Simulation summary

compound & symmetry & theory & Re εr at 633 nm wavelength & imaginary relative permittivity (2nk) at 633 nm \\
\hline
tetragonal ordered Hf0.2Ti0.8Rh & P4/mmm, No. 123 & r2SCAN & 1.6 & 16 \\
Sc2Ru3Sn & Cmmm & r2SCAN & 8.8 & 14 \\
MnNi3Al4 & P4/mmm & r2SCAN & -1.6 & 9.7 \\
Ca2PdGe3 & P6/mmm & r2SCAN & 10 & 12 \\
monoclinic Ni3Te2 & P21/m, No. 11 & r2SCAN & -5.1 & 11 \\
orthorhombic Y2Cu3Au & Fmmm, No. 69 & r2SCAN & -13 & 8.7 \\
orthorhombic Ba3Ni2Sn7 & Cmmm, No. 65 & r2SCAN & -0.99 & 16 \\
PdPtAuAl & P4mm & r2SCAN & -9.8 & 13 \\